DFT results

Q: What does transition-state theory on optB88-vdW//r2SCAN+rVV10 give for the reaction O-H* + Hf(NO3)4 → O-Hf(NO3)3* + HNO3 at a full inhibitor layer of (dimethylamino)trimethylsilane (bound by SiMe3(NMe2) + H* → SiC3H9* + C2H7N; 2.8 per nm²) on non-crystalline SiO2 with 4.1 surface OH groups per square nanometer (cell footprint 1.45 nm², gas pressure set to 10 Pa) (remark: not checked against measurements; one patch of a glass that a learned potential made; the slab has a lower form; with estimated vibrations)?
A: The log10 of the rate constant from the adsorbed state in s⁻¹ at 250 °C is -10.5.